Calculated properties

Crystal, Space group, System, Theory, Remark, Result
Ga3FeO6, R3, -, PET-OMat-S (machine-learned potential), -, Fe2O3–Ga2O3 mixing energy (R-3c endmembers as reference) -5.159 meV/atom
LiCuS, P63/mmc, "(11-20) slab, thickness t = 9.7 Å", B3LYP, -, valence band maximum below the vacuum level 6.49 eV
monoclinic cobalt monogermanide, -, "(100) slab, thickness t = 5.8 Å", BLYP, -, vacuum work function 4.16 eV
NbGaC2, P-3m1, -, DFT (PBEsol), -, DOS within ~0.2 eV of EF 0.122 states/eV per atom
ordered Al3Si0.5Ge0.5, P-6m2, "Zn replacing Ge, 16.7% Zn doping", DFT (PBE), -, DOS within ~0.4 eV of EF 0.400 states/eV per atom
Mg5ZnO6, C2/m, -, DFT (PBEsol), -, cell volume per atom 9.4 Å^3/atom
PbSi5C6, P3m1, "neutral C vacancy (site 4 of 6), 36-atom cell, from the pure elements", DFT (PBE), -, ΔEf 3.82 eV
SrAg2Sn2, I4/mmm, "(100) slab, thickness t = 4.6 Å", DFT (PBE), doubtful, DOS within ~0.2 eV of EF 0.771 states/eV per atom
FeCoNi2, Pmm2, "(110) surface, 6.1 Å film", r2SCAN meta-GGA, doubtful: it includes the strain energy of another functional's geometry, surface energy γ 2.14 J m-2
ordered W0.5Mo0.5SSe, Cm, "2D sheet, number of layers: 2", PBE0@PBE, doubtful, electron affinity (EA) 3.45 eV
WMoGe2Si2, C2/m, "(110) surface, 9.1 Å film", PET-OMat-S (machine-learned potential), -, surface energy γ 1.71 J m-2
hexagonal Laves phase YOs2, -, -, r2SCAN meta-GGA, -, cell volume per atom 17.9 Å^3/atom
TaNbWSe4S2, -, 2D sheet, DFT (PBE), -, calculated max. energy gap near EF 1.412 eV; calculated energy gap between occupied and unoccupied states 0.236 eV
PdNiAlBi, Pmn21, -, MACE-MPA-0 (machine-learned potential), -, cell volume per atom 17.4 Å^3/atom
Na4MgTe2Cl2, I4/mmm, -, PBE+D3(BJ), -, formation enthalpy -1.26 eV atom⁻¹
Fe2SbAsS2, Pc, "(010) slab, thickness t = 11.6 Å", DFT (PBE), doubtful, valence band maximum below the vacuum level 4.74 eV